DFT results

Compound, System, Functional, Remark, "Electron-impact ionization rate coefficient (Maxwellian electrons, kT = 2 eV) [m³/s]", "Electron-impact ionization rate coefficient (Maxwellian electrons, kT = 3 eV) [m³/s]", "Electron-impact ionization rate coefficient (Maxwellian electrons, kT = 5 eV) [m³/s]", "Electron-impact ionization rate coefficient (Maxwellian electrons, kT = 10 eV) [m³/s]"
gaseous NbMe4, name: tetramethylniobium, binary-encounter-Bethe (BEB) theory on Hartree-Fock orbitals with an ωB97M-V threshold, not checked against measurements; Hartree-Fock's electronic state may differ from DFT's, 7.8e-16, 4.7e-15, 2.7e-14, 1.3e-13